With r2SCAN, we obtain for CuNaS4SiZn (101) (I-4) a surface energy of 0.3 J/m².

Calculations on Ga5In7Sn3Zr5 (F222) with LDA yield a magnetic moment of 0.0 μB per atom.

Calculations on C5Hf2W2Zr (R-3m) with r2SCAN yield a formation energy of -0.7 eV per atom.

Calculations on MoO4Sc (Pbcn) with r²SCAN+U yield a formation energy of -2.8 eV per atom.

Calculations on BaFO4PZn (Pna2_1) with r2SCAN yield a formation energy of -2.8 eV per atom.

Calculations on CoSeTe (Pbca) with r2SCAN yield a formation energy of -0.2 eV per atom.

Calculations on AgCu3Th2 (10-11) (P6/mmm) with r2SCAN yield a surface energy of 1.3 J/m².

Calculations on Cr3Nb2Ni7P11S2 (P3m1) with r2SCAN yield a formation energy of -0.6 eV per atom.

Calculations on GdBi17Sb6Se36 (Pm) with r²SCAN+rVV10 (remark: the magnetic order is undecided) yield a largest atomic moment of 6.99 μB, a magnetisation of 0.05 T and a lead of parallel spins over the best other order of 0.0 meV per magnetic atom.

Calculations on Hf4LiO39ScZr15 (011) (P1) with r2SCAN (remark: may be polar) yield a surface energy of 1.3 J/m².

With r2SCAN, we obtain for ordered Mg0.75Cd0.25BeH4 (P-4) a density of 1.53 g/cm³ and a cohesive energy of 2.54 eV/atom.

Calculations on LiBiIn4Al4F30 (P-1) with r²SCAN+rVV10 yield a magnetic moment of 0.0 μB per atom.

Calculations on Ba2CsO10Ta3 (P4/mmm) with HSE06 yield a calculated least direct gap of 3.81 eV.

Calculations on Cu2Sc2O5 (Pna21) with r2SCAN yield a formation energy of -2.4 eV per atom.

Calculations on Mo2SiO8 (C2221) with r²SCAN+rVV10 yield a magnetic moment of 0.0 μB per atom.

Calculations on Bi4PtTe3 (R-3m) with r²SCAN+D4 yield a density of 9.25 g/cm³, an energy above competing phases of 26 meV/atom and a states at Fermi level of 0.29 per eV per atom.

Calculations on N6NbRe6V2 (P6_3/mmc) with r2SCAN yield a magnetic moment of 0.0 μB per atom.

With r²SCAN+rVV10, we obtain for Br2Ca2ClFILi (P2_1/m) a formation energy of -2.5 eV per atom.

With r2SCAN, we obtain for LiAlSn2F12 (R-3) a bulk modulus of 31 GPa.

Calculations on AlCdO2 (01-15) (R-3m) with r²SCAN+U yield a surface energy of 0.4 J/m².

With r²SCAN+rVV10, we obtain for Cu2Se3Si (Cmc2_1) a density of 5.32 g/cm³, an energy above competing phases of 21 meV/atom and a cohesive energy of 3.87 eV/atom. In the lab, Cu2Se3Si (β, monoclinic, Cc) shows a density of 5.237 g/cm³ (X-ray density).

Calculations on zirconium nitride fluoride (ZrNF) (R-3m) with r²SCAN+rVV10 yield a density of 5.88 g/cm³, an energy above competing phases of 29 meV/atom and a cohesive energy of 6.75 eV/atom.

Calculations on copper(II) tantalate (CuTa2O6) (Immm) with r²SCAN+U yield a formation energy of -2.7 eV per atom.

With r2SCAN, we obtain for C3Ge2Ta4 (P-3m1) a formation energy of -0.5 eV per atom.